Simulation summary

* GeBiGaTe4 [C2/m], sheet, 2 layers: rVV10 ionization potential (IP) 5.0 eV
* potassium scandium selenide KScSe<sub>2</sub>, (11-20) thin film, about 14 Å thick, orientation given in the ordered crystal's axes, with cesium in place of the outermost potassium: DFT-LDA E<sub>vac</sub> − E<sub>CBM</sub> 2.3 eV
* Y2LuScO6 [P-6m2], Cl substituting for O (next to 3 Lu), 1 in 18: MACE-MPA-0 (machine-learned potential) substitutional energy 5.0 eV
* hafnium tantalum telluride HfTa<sub>2</sub>Te<sub>6</sub> [C2/m, #12], two-dimensional crystal, 2-layer-thick film: rVV10 energy of cleavage 0.5 J/m^2
* GeSi<sub>2</sub> [I4<sub>1</sub>/amd, #141], (1 1 0) slab, H-capped slab of thickness 5.5 Å: DFT (PBEsol) (remark: doubtful: the cells may differ in a second way, such as a distortion that only some of them made, so their differences needn't come from the stated change) ionization potential (IP) 5.3 eV
* Sn<sub>2</sub>TeSeO<sub>10</sub> [C2, #5]: DFT (PBEsol) V/N 15 A^3/atom
* MnB [Cmcm], (100) surface, 8.7 Å film: r2SCAN meta-GGA WF 4.1 eV
* ordered In₀.₂Ga₀.₂Al₀.₆P [Imm2, #44]: r2SCAN meta-GGA calculated E<sub>g</sub> (direct) 1.877 eV
* SnGe<sub>3</sub>Se<sub>3</sub>Te [R3m, #160], Ga<sub>Sn</sub>, sublattice concentration 1/4: optB88-vdW (remark: doubtful: it includes the strain energy of another functional's geometry) substitutional energy 0.2 eV
* Cd<sub>3</sub>Zn<sub>2</sub>Te<sub>3</sub>Se<sub>2</sub> [Cm, #8]: r2SCAN meta-GGA V/N 30 A^3/atom
* ThCl4 [I41/a], (110) surface, 9.1 Å film: HSE06 hybrid DFT E<sub>vac</sub> − E<sub>CBM</sub> 3.6 eV
* magnesium cadmium telluride MgCd<sub>2</sub>Te<sub>3</sub> [P3m1, #156]: HSE06 hybrid DFT calculated largest E<sub>g</sub> near the Fermi energy 1.874 eV, calculated gap between the highest occupied and lowest unoccupied levels 1.874 eV
* Hf<sub>3</sub>Ti<sub>3</sub>C<sub>2</sub>N<sub>4</sub> [P3m1, #156], Zr<sub>Hf</sub> (site 3 of 3), sublattice concentration 1/12: r2SCAN+SOC substitutional energy 0.2 eV
* fergusonite yttrium niobate, Li<sub>Nb</sub>, sublattice concentration 1/8: optPBE-vdW total spin magnetic moment of the cell 4 μB, largest single-site spin moment (m<sub>max</sub>) 0.641 μB
* Nb<sub>3</sub>TiC<sub>2</sub>Ge<sub>2</sub> [P3m1, #156], (11-20) slab, 7.9 Å thick film: r2SCAN meta-GGA E<sub>surf</sub> 2.3 J/m^2
* stannite-type Cu<sub>2</sub>HgGeS<sub>4</sub>, Au<sub>Ge</sub>, sublattice concentration 1/4: r2SCAN meta-GGA unit-cell parameter a 5.490 Å, c lattice constant 10.65 Å, mean dopant-site bond length (CN = 4) 2.403 Å, change in cell volume per atom 0.889 %
* NpAsSe [P4/nmm, #129], neutral V<sub>Np</sub>, supercell of 24 atoms: DFT (PBEsol) mean radial displacement of the defect's first coordination shell (positive outward) -0.027 Å, max. displacement of host atoms 0.047 Å
* ordered Ge<sub>0.4</sub>Si<sub>0.6</sub> [Imma, #74], neutral Si<sub>i</sub>, supercell of 50 atoms: BLYP calculated largest E<sub>g</sub> near the Fermi energy 0.566 eV, calculated gap between the highest occupied and lowest unoccupied levels 0.017 eV
* chalcopyrite silver indium selenide [I-42d, #122], Si<sub>Ag</sub>, sublattice concentration 1/10: vdW-DF2 (remark: doubtful: it includes the strain energy of another functional's geometry) substitutional energy 1.5 eV
* lithium scandium nickel silicide LiScNiSi [F-43m, #216], neutral V<sub>Ni</sub>, supercell of 32 atoms: MS2 calculated largest E<sub>g</sub> near the Fermi energy 0.361 eV, calculated gap between the highest occupied and lowest unoccupied levels 0.361 eV
* Sc-Zr-Co compound Sc<sub>3</sub>ZrCo<sub>8</sub> [R3m, #160], Cd<sub>Sc</sub> (next to 12 Co, 1 Sc and 3 Zr), sublattice concentration 1/9: r2SCAN meta-GGA unit-cell parameter a 4.881 Å, c lattice constant 23.94 Å, change in cell volume per atom 5.179 %
* Ti<sub>5</sub>NbC<sub>2</sub>N<sub>4</sub> [P3m1, #156], neutral V<sub>Ti</sub> (site 4 of 5), 48-atom supercell, elemental reference states: DFT (PBEsol) energy of formation 4.2 eV
* cesium zinc arsenide CsZnAs [P-6m2, #187]: r2SCAN+SOC E<sub>f</sub> -0.6 eV per atom
* lanthanum tantalum germanide LaTaGe [P4/nmm, #129], (1 0 0) slab, 4.0 Å thick film: optB88-vdW DOS within ~0.2 eV of E<sub>F</sub> 0.956 states/eV per atom
* strontium aluminum niobate [Fm-3m, #225], Sn<sub>Nb</sub>, sublattice concentration 1/4: DFT (PBEsol) unit-cell parameter a 7.786 Å, mean dopant-site bond length (CN = 6) 2.032 Å, change in cell volume per atom 0.795 %
* Sr-Sc-In compound SrSc<sub>2</sub>In<sub>3</sub> [P4/mmm, #123], (1 0 1) slab, 3.5 Å thick film: DFT (PBEsol) E<sub>surf</sub> 1.2 J/m^2
* strontium nickel hydride SrNiH<sub>6</sub> [R-3m, #166], neutral V<sub>H</sub>, supercell of 32 atoms: PBEsol+SOC calculated gap between the highest occupied and lowest unoccupied levels 0.000 eV
* La-Cu-Zn-Al compound La<sub>2</sub>Cu<sub>3</sub>ZnAl<sub>4</sub> [P-4m2, #115], neutral Al<sub>La</sub>, supercell of 30 atoms: r2SCAN+rVV10+SOC DOS within ~0.4 eV of E<sub>F</sub> 0.449 states/eV per atom
* tin lead mercury selenide SnPb<sub>4</sub>HgSe<sub>6</sub> [C2, #5]: HSE06 hybrid DFT calculated electronic band gap 0.5 eV
* magnesium manganese indium sulfide MgMnIn<sub>4</sub>S<sub>8</sub> [R3m, #160]: DFT (PBEsol) (remark: doubtful) DOS within ~0.4 eV of E<sub>F</sub> 0.122 states/eV per atom, spin polarisation in the vicinity of the Fermi level 67.26 %
* Ba-Pt-Pd-Au compound Ba<sub>6</sub>Pt<sub>2</sub>PdAu [R3, #146], Mn<sub>Pt</sub> (site 1 of 2), sublattice concentration 1/6: r2SCAN+rVV10 DOS within ~0.4 eV of E<sub>F</sub> 0.647 states/eV per atom, spin polarisation in the vicinity of the Fermi level -3.64 %, total spin magnetic moment of the cell 3.937 μB, largest single-site spin moment (m<sub>max</sub>) 4.375 μB
* palladium tin telluride Pd<sub>5</sub>SnTe<sub>2</sub> [I4/mmm, #139], two-dimensional crystal, 2-layer-thick film: r2SCAN+D3(BJ) DOS within ~0.2 eV of E<sub>F</sub> 0.386 states/eV per atom